First-principles data

| Crystal | Space group | Method | Remark | Formation energy referenced to the I4/m phases of Sr4CaO5 and Ba4CaO5 [meV atom⁻¹] |
|---|---|---|---|---|
| Ba2Sr2CaO5 | Cm | vdW-DF3-opt2 | doubtful: the cell and its end members may not have kept one structure | 24.75 |